PET-MAD-S 1.6 (machine-learned potential) predicts that rhombohedral Zn$_{3}$HgCd$_{3}$Se$_{7}$ in No. 160 has a ΔE$_{f}$ of -0.7 eV atom⁻¹.